DFT results

At the r2SCAN on r2SCAN+rVV10 geometries level, B in place of Al at the 180° domain wall on (21-30) in wurtzite AlN (an IDB* with a kink every 2½ cells, whose step moves those kinks, at +2% biaxial strain across the polar axis, charge 0, one defect per 82 Å² of wall) (remark: not checked against measurements) shows a binding energy to the wall (positive if they attract) of 0.153 eV and a size of its energy difference between the two domains of 0.000 eV.
At the PBEsol on r2SCAN+rVV10 geometries level, Sm-doped 180° (010) domain wall (Sm on the Hf site) in the polar orthorhombic Pca2_1 phase of Hf₀.₅Zr₀.₅O₂ (with tetragonal displacements inverted across the wall and no slip of the polar layers, giving local Pbca order, alternating cation planes normal to c, charge state -1, defect occupying (0, 0, 0) in reduced coordinates of the nonpolar parent, 53 Å² of wall per defect) (remark: not checked against measurements; uncorrected for its images' field, which can attract the wall) shows a binding energy to the wall (positive if they attract) of 0.054 eV and a size of its energy difference between the two domains of 0.000 eV.
At the r2SCAN+rVV10 level, wurtzite GaN with Sc on an Ga site paired with a vacant N site at the 180° domain wall on (101̄0) ({10-10} inversion domain boundary, IDB* structure, charge state q = +1, defect at (0.333, 0.667, 0) and (0.333, 0.667, -0.5) in fractions of the nonpolar parent cell, defect coverage one per 99 Å²) (remark: not checked against measurements; uncorrected for its images' field, which can attract the wall) shows a binding energy to the wall (positive if they attract) of 0.413 eV and a size of its energy difference between the two domains of 0.061 eV.
According to HSE06 on r2SCAN+rVV10 geometries, La-doped 180° (110) domain wall (La on the Hf site) in the polar orthorhombic Pca2_1 phase of Hf₀.₅Zr₀.₅O₂ (with the tetragonal pattern reversed and the polar layers in register, cations ordered in planes that alternate along c, charge -1, defect at (0.5, 0.5, 0) of the non-polar parent's cell, one defect per 74 Å² of wall) (remark: not checked against measurements; uncorrected for its images' field, which can attract the wall) has a binding energy to the wall (positive if they attract) of 0.331 eV and a size of its energy difference between the two domains of 0.000 eV.
According to PBEsol on r2SCAN+rVV10 geometries, a missing O atom at the (100) 180° domain wall of ferroelectric orthorhombic ZrO₂ (space group Pca2₁) (DW type: tetragonal pattern conserved with no polar-layer offset, charge: +2, defect position in nonpolar parent cell: (0.25, 0.75, 0.25), site: 3-fold O, DW area per defect: 51 Å²) (remark: not checked against measurements; the defect changes its form as the wall passes; a layer can be half reversed, so the wall's places are only nominal; the wall slides freely from some places; the fixed cell favours places midway through a step; uncorrected for its images' field, which can attract the wall) has a binding energy to the wall (positive if they attract) of 0.494 eV.
At the PBEsol on r2SCAN+rVV10 geometries level, N-doped 180° (010) domain wall (N on the O site) in the polar orthorhombic Pca2_1 phase of Hf₀.₅Zr₀.₅O₂ (with the tetragonal pattern reversed and the polar layers in register, which is locally Pbca, cations ordered in planes that alternate along c, charge -1, defect at (0.25, 0.75, 0.25) of the non-polar parent's cell, 3-fold O site, one defect per 53 Å² of wall) (remark: not checked against measurements; uncorrected for its images' field, which can attract the wall) shows a binding energy to the wall (positive if they attract) of 0.045 eV and a size of its energy difference between the two domains of 0.000 eV.
At the LDA on r2SCAN+rVV10 geometries level, S replacing O at the 180° (213̄0) DW in wurtzite-phase ZnO (IDB* domain wall, kink-to-kink distance 2½ cells, step carried by the kinks already present, charge state q = 0, planar defect density of 1 per 89 Å² of wall) (remark: not checked against measurements) shows a binding energy to the wall (positive if they attract) of 0.015 eV and a size of its energy difference between the two domains of 0.000 eV.
At the LDA on r2SCAN+rVV10 geometries level, Ta in place of Nb at the 180° domain wall on (11-20) in R3c LiNbO3 (the Y wall, charge 0, defect at (0, 0, 0) of the non-polar parent's rhombohedral cell, one defect per 82 Å² of wall) (remark: not checked against measurements) shows a binding energy to the wall (positive if they attract) of 0.024 eV and a size of its energy difference between the two domains of 0.001 eV.
At the r2SCAN on r2SCAN+rVV10 geometries level, Ta replacing Al at the 180° (101̄0) DW in wurtzite-phase AlN (zigzag IDB* wall, defect charge q = +2, A_wall = 93 Å² per defect) (remark: not checked against measurements; uncorrected for its images' field, which can attract the wall) shows a binding energy to the wall (positive if they attract) of 0.106 eV and a size of its energy difference between the two domains of 0.000 eV.
According to PBEsol on r2SCAN+rVV10 geometries, an Y_Hf–V_O pair at the 180° domain wall lying in the (100) plane of the polar o-phase (Pca2₁) of HfO₂ (tetragonal distortion in phase across the boundary, polar layers not offset, net charge +1, pair at nonpolar parent coordinates (0, 0, 0) and (0.25, -0.25, 0.25), O site of coordination number 3, 51 Å² of boundary per pair) (remark: not checked against measurements; the defect changes its form as the wall passes; a layer can be half reversed, so the wall's places are only nominal; the wall slides freely from some places; the fixed cell favours places midway through a step; the wall is held partway through a step, so it depends on the defects' spacing; uncorrected for its images' field, which can attract the wall) has a binding energy to the wall (positive if they attract) of 0.437 eV.
At the r2SCAN+rVV10 level, a complex of one Hf-site Y dopant and one O vacancy at the (011)-oriented head-to-tail 90° domain wall of polar orthorhombic Hf₀.₅Zr₀.₅O₂ (Pca21) (a twin that exchanges b and c, by the operation (a,c,b), cations ordered in planes that alternate along a, charge +1, defect at (0, 0, 0) and (0.25, -0.25, -0.25) of the non-polar parent's cell, 3-fold O site, one defect per 75 Å² of wall) (remark: not checked against measurements; the periodic cell distorts the wall's potential step; the wall slides freely from some places; uncorrected for its images' field, which can attract the wall) shows a binding energy to the wall (positive if they attract) of 0.635 eV.
At the LDA on r2SCAN+rVV10 geometries level, Si-doped 180° (100) domain wall (Si on the Hf site) in the polar orthorhombic Pca2_1 phase of HfO₂ (tetragonal order parameter of equal sign on both sides, polar layers in registry, charge q = 0, defect at (0.5, 0, 0.5) referred to the nonpolar parent cell, 51 Å² of wall per defect) (remark: not checked against measurements; the wall slides freely from some places; the fixed cell favours places midway through a step) shows a binding energy to the wall (positive if they attract) of 1.123 eV.
At the LDA on r2SCAN+rVV10 geometries level, Ca replacing Ga at the 180° (101̄0) DW in wurtzite-phase GaN (zigzag IDB* wall, defect charge q = -1, A_wall = 99 Å² per defect) (remark: not checked against measurements; uncorrected for its images' field, which can attract the wall) shows a binding energy to the wall (positive if they attract) of 0.216 eV and a size of its energy difference between the two domains of 0.000 eV.
According to PBEsol on r2SCAN+rVV10 geometries, La in place of Hf at the 180° domain wall on (100) in polar orthorhombic (Pca21) HfO2 (with the tetragonal pattern kept and the polar layers in register, charge -1, defect at (0, 0, 0) of the non-polar parent's cell, one defect per 51 Å² of wall) (remark: not checked against measurements; the wall slides freely from some places; the fixed cell favours places midway through a step; uncorrected for its images' field, which can attract the wall) has a binding energy to the wall (positive if they attract) of 0.165 eV.
According to PBEsol on r2SCAN+rVV10 geometries, Li in place of Al at the 180° domain wall on (11-20) in wurtzite AlN (the armchair inversion boundary, charge -2, one defect per 107 Å² of wall) (remark: not checked against measurements; uncorrected for its images' field, which can attract the wall) has a binding energy to the wall (positive if they attract) of 0.127 eV and a size of its energy difference between the two domains of 0.000 eV.
At the LDA on r2SCAN+rVV10 geometries level, the potassium impurity occupying the lead site at a head-to-tail 90° domain wall parallel to (101) in the tetragonal phase of PbTiO₃ (charge state -1, defect at fractional coordinates (0, 0, 0) of the nonpolar parent cell, one defect per 89 Å² of domain wall) (remark: not checked against measurements; the periodic cell distorts the wall's potential step; uncorrected for its images' field, which can attract the wall) shows a binding energy to the wall (positive if they attract) of 0.065 eV and a size of its energy difference between the two domains of 0.005 eV.